- δ-triphosphorus pentanitride: r²SCAN enthalpy of formation -0.06 eV/atom [experiment: P3N5 (phase not stated): formation enthalpy = -298 kJ/mol]
- RhAgF6 (space group P-1): r2SCAN+rVV10 ρ 5.22 g cm⁻³, energy relative to competing phases -59 meV/atom, energy of cohesion 3.39 eV/atom
- BaMgP2Se6 (space group P312): PBE+D3 cell volume per atom 28.7 Å3/atom
- BiYO2I2 (space group P4mm): HSE theoretical smallest valence-to-conduction band separation at the same k-point 3.12 eV